First-principles data

monoclinic Li2VCrO4 (space group C2/m, No. 12) (uniaxial strain ∥ [001]: -1.5%) was studied in PBE, where its maximum distance from O to its first-shell neighbors equals 2.136 angstrom and its average transverse strain equals 0.299 %. Within PBEsol, clinopyroxene CaFeSi2O6 (+2% (100) biaxial strain) is found to have a maximum distance from O to its first-shell neighbors of 1.697 angstrom and a lattice strain Δd/d0 of the (100) planes of -1.446 %.